First-principles data

elementary step Al(CH$_{3}$)$_{2}$ClI* + ScI$_{2}$* → Al(CH$_{3}$)ClI* + Sc(CH$_{3}$)I$_{2}$* on Al/Sc-terminated Al$_{3}$Sc(111) by r²SCAN+rVV10//rev-vdW-DF2 (remark: the same calculation in rev-vdW-DF2 missed its lab check; close to its periodic image, so may depend on the cell's size; the barrier may be too low, as DFT didn't follow the whole path; a lower minimum lies just before the saddle; only an estimate, as no saddle converged) => transition-state energy relative to the separately adsorbed reactants 1.14 eV
gas-phase ion-pair formation e⁻ + Ta(NEt2)2 → Ta(NEt2)⁻ + NEt2⁺ (rearranged) + e⁻ by r²SCAN-D4//ωB97X-D3(BJ) (remark: not checked against measurements) => thermochemical threshold at 0 K 8.89 eV
pristine Cu(111), reaction Ru(EtCp)2 → Ru(EtCp)* + EtCp* (Ru(EtCp)2 = bis(ethylcyclopentadienyl)ruthenium), cell footprint 0.88 nm², gas pressure set to 10 Pa by transition-state theory on r²SCAN+rVV10 (remark: this method missed its lab check on sticking probabilities; crowded by its periodic images; from a constrained structure, not a true saddle; the product can fall back, so it assumes a further step that takes 1 s; with estimated vibrations) => log10(net TOF / s⁻¹) at 150 °C, without competing reactions -3.7, log10(net TOF / s⁻¹) at 250 °C, without competing reactions -5.2, log10(net TOF / s⁻¹) at 350 °C, without competing reactions -6.4, log10(net TOF / s⁻¹) at 450 °C, without competing reactions -7.2
amorphous indium gallium zinc oxide with an atomic ratio of In:Ga:Zn = 4:2:3, O atom (bonded to 3 In and 1 Ga at 1.92 to 2.27 Å), defect-free, melt-quenched sample 3 by DFT (r2SCAN) (remark: such values missed their lab check; a learned potential made the glass) => C_Q(¹⁷O) -2.00 MHz, asymmetry parameter of the nuclear quadrupole interaction 0.79
H-covered Si(110), reaction GaCl3(g) + H* → GaCl2* + HCl(g) (exchange with a surface group; the two bonds swap partners) at a surface Si atom, 1.25 nm² cell by ωB97M-V//r²SCAN+rVV10 (remark: not checked against measurements; other bonds change too) => reaction energy from separated reactants to separated products 0.26 eV, reaction energy to the adsorbed product state, referenced to the separated reactants, before desorption 0.02 eV, ΔE$_{des}$ of the gaseous product 0.24 eV
the aqueous cleavage of the Si-N bond of SiH3-NHSiH3 (a cluster model of hydrogen-rich nitride or polysilazane) by F⁻, 3 further explicit waters, etchant at 1 mol/L, associative path by ωB97M-V/C-PCM//B3LYP-D4 (remark: this method missed its lab check; rough, as its top isn't a saddle; ωB97M-V's Si-N barriers are far below those from measured etch rates) => Gibbs free energy of activation ΔG‡ at 25 °C for the greatest climb from the reactants or any previously reached minimum 77.0 kJ mol⁻¹, log10 of the reaction rate per bond in 1/s from the Eyring equation at 25 °C with 1 M etchant -0.7
Pt(111) with 3.7 O/nm² on the terrace, etch step *PtO + *O → PtO2(g) (the Pt is an adatom, and takes O from the terrace), surface area of 1.07 nm² per cell by r²SCAN+rVV10 (remark: not checked against measurements; its electronic state is in doubt; the path was followed in a higher electronic state) => forward activation energy 0.80 eV, reverse barrier from the adsorbed products 1.03 eV, highest overall barrier between any state and a later state, with the desorption step counted 2.59 eV
orthorhombic Hf$_{0.5}$Zr$_{0.5}$O$_{2}$ capacitor with W(001) electrodes and 6.0 excess oxygen atoms per nm², added Al atom (bonded to 4 O at 1.80 to 1.85 Å; 3.1 Å into the orthorhombic Hf0.5Zr0.5O2 from the electrode's outer plane that the polarization points towards) at Al on Zr's site (3.1 Å into the orthorhombic Hf0.5Zr0.5O2 from the electrode's outer plane that the polarization points towards) in a stack by PBEsol ΔSCF on r²SCAN geometries (remark: atoms' shifts narrowly missed their lab check; one small model of the interface; the stack has a lower, rebuilt form; the oxide's binding energies are probably too high) => BE(Al 2p) from the Fermi level after calibration against a single measured line 74.68 eV
the gas-phase dissociative ionization e⁻ + AlMe3(AsH3) → AlMe2(AsH3)⁺ + CH3 + 2 e⁻ by PBE0-D3(BJ)//ωB97X-D3(BJ) (remark: not checked against measurements) => thermochemical threshold at 0 K 8.73 eV
orthorhombic NaAuIn$_{2}$ intermetallic (space group Cmcm), r²SCAN meta-GGA geometry, axes labelled b, c, a from longest to shortest by r²SCAN with spin–orbit coupling + Boltzmann transport with a constant mean free path (remark: the same calculation in r2SCAN missed its lab check; the mean Hall coefficient's sign depends on the scattering that is assumed) => normal Hall coefficient at 295 K (low field along a, negative for n-type conduction) -1.25 ×10⁻¹⁰ m³/C, ordinary low-field Hall coefficient R$_{H}$ for B ∥ b at 295 K (negative for electrons) 1.28 ×10⁻¹⁰ m³/C, low-field ordinary Hall coeff. (295 K, B ∥ c, n-type negative) 0.065 ×10⁻¹⁰ m³/C, directional mean of the ordinary Hall coefficient for ω$_{cτ}$ ≪ 1 at 295 K (R$_{H}$ < 0 for electrons) 0.032 ×10⁻¹⁰ m³/C
pristine Mo(110), reaction MoO2Cl2 → MoO2Cl* + Cl* at a full inhibitor layer of 3-hexyne (bound by hexyne → C6H9* + ½ H2; 3.3 per nm²), less one molecule per cell,, cell footprint 1.54 nm², gas pressure set to 10 Pa by transition-state theory on rev-vdW-DF2//r²SCAN+rVV10 (remark: not checked against measurements; an unconfirmed saddle; other bonds change too; with estimated vibrations) => log10(k_−1/s⁻¹) for the reverse step at 400 °C 8.8
CI$_{3}$⁺ + Cl + 2e⁻ channel in electron ionization of gaseous CClI$_{3}$ by ωB97M-V//ωB97X-D3(BJ) => thermochemical threshold at 0 K 10.38 eV
AlF$_{3}$(s) (space group R-3c), etch reaction AlF3(s) + 2 HI(g) → AlFI2(g) + 2 HF(g) by ωB97M-V//r²SCAN+rVV10 (remark: only r2SCAN+rVV10 has a lab check's verdict) => overall reaction energy, normalized per atom removed 3.91 eV
gaseous Rh(OH)2⁻, triplet, anion of: dihydroxorhodium by PBE0-D3(BJ)//ωB97X-D3(BJ) (remark: the singlet is spin-contaminated, so the true gap is probably about twice this) => E$_{el}$(S = 0) − E$_{el}$(S = 1) 0.30 eV
gaseous SnF4(C2H4), name: (ethylene)tetrafluorotin by ωB97M-V without VV10//ωB97X-D3(BJ) (remark: not checked against measurements) => rotationally averaged electronic polarisability in the static limit 9.02 Å3
tetragonal HfSiO$_{4}$ (space group I4$_{1}$/amd), hydrogen-titanium pair (H$_{i}$–Ti$_{Hf}$), charge +1, C1 symmetry, local vibrational mode: the 2nd highest of 4, a bend or wag of H across its bond to O by HSE06 at r²SCAN's lattice (remark: may lie within the host's longitudinal optical band) => harmonic vibrational wavenumber 1184 1/cm
porous methylated silica glass (SiCOH) containing two CH3 groups per three Si (modeled by Si$_{27}$C$_{18}$O$_{45}$H$_{54}$), reaction Si-CH3 + H2O → Si-OH + CH4 of one molecule with one Si-CH3 bond, pre-reactive complex, single site picked for low TS energy, d(Si–C) = 1.84 Å, attacked Si coordination 3 O + 1 C, leaving C coordination 3 H + 1 Si, angles to the bond at C = 110°, 111°, 111° by r²SCAN+rVV10 (remark: the glass is a bond-switching model) => Si–C distance for the scissile bond (attacked to departing atom) 1.84 Å, distance of the molecule's oxygen atom from the attacked silicon atom 3.70 Å, separation between the incoming molecule's O and the transferred H 0.97 Å, distance between the leaving C and the transferred H 4.19 Å
bare Rh(111) surface, C atom (bonded to H and 2 C, and to Rh of the surface) of intact adsorbed acetylacetone (enol), θ = 1.01 nm⁻² by r²SCAN ΔSCF on r²SCAN+rVV10 geometries (remark: not checked against measurements) => core-level C 1s binding-energy shift (relative to C bonded to H and 2 C in gaseous Hacac, after adding the adsorbate-free surface's work function) -0.83 eV, initial-state part of the C 1s shift (relative to C bonded to H and 2 C in gaseous Hacac, after adding the adsorbate-free surface's work function) 2.11 eV, final-state (screening) part of the C 1s shift (relative to C bonded to H and 2 C in gaseous Hacac, after adding the adsorbate-free surface's work function) -2.94 eV
monoclinic HfO$_{2}$, gold on the hafnium site, charge +2, spin 1/2, about C1 symmetry, nucleus: O with 1 Au at 2.07 Å and 3 Hf at 2.23 to 2.54 Å, 2.55 Å from the atom with the most spin by DD-PBE0 on HSE06 geometries => Fermi contact hyperfine coupling a$_{iso}$ of ¹⁷O -11.2 MHz, oxygen-17 anisotropic hyperfine constant b, defined by A∥ = a + 2b -9.76 MHz, C$_{Q}$(¹⁷O) -8.08 MHz, Voronoi atomic spin population ρ 0.057 electrons
GaN (wurtzite), Li content 12.5% and Ti content 25% of cation sites, cell and ions relaxed to zero stress, one Ga$_{30}$Ti$_{12}$Li$_{6}$N$_{48}$ SQS cell, single ferroelectric domain by r²SCAN+rVV10 (remark: this method missed its lab check; functionals disagree widely) => 33 component of the piezoelectric strain tensor d 8.8 pm/V, d33,f (clamped film, along c) 5.85 pm/V
free-standing 2H-WS$_{2}$ ML with Mo at one W site and an H atom adsorbed beside it by rev-vdW-DF2 (remark: such values missed their lab check) => charge-state transition level (0/-1) referenced to the VBM 1.62 eV, charge-state transition level (0/-1) under the CBM 0.25 eV, absolute (0/-1) transition level (vacuum level = 0) -4.31 eV
cubic CaAuBi, r2SCAN-optimized geometry by LAK + Boltzmann transport with a constant mean free path (remark: the same calculation in r2SCAN missed its lab check; without dispersion, so weakly bound layers or chains may lie too far apart) => apparent charge-carrier density from the modulus of the mean Hall constant at 295 K 0.0496 ×10²² cm⁻³, Hall mobility per nm of mean free path at 295 K 9.21 cm2/V·s
monoclinic InGaZnO$_{4}$ (indium gallium zinc oxide) (space group P2/m), oxygen-hafnium pair (O$_{i}$–Hf$_{In}$), Ga and Zn ordered in rows, charge 0, spin 1/2, on the In site with 6 O at a mean 2.19 Å, about Cs symmetry, nucleus: Hf with 7 O at 2.08 to 2.19 Å, part of the defect, 2.08 Å from the atom with the most spin by r²SCAN on HSE06 geometries (remark: this charge is never the stable one; the isotropic part lacks core polarization) => ¹⁷⁷Hf Fermi contact hyperfine interaction -26.6 MHz, axial hyperfine constant b of hafnium-177 with A∥ = a + 2b -0.90 MHz
gas-phase reaction ZnMe2(PH3) → ZnMe2 + PH3 by PBE0-D3(BJ) (remark: not checked against measurements; a ligand is only loosely held) => bond dissociation energy at 298 K (as an enthalpy) 8.9 kJ mol⁻¹, reaction entropy at 298 K and 1 bar 93 J/(mol K)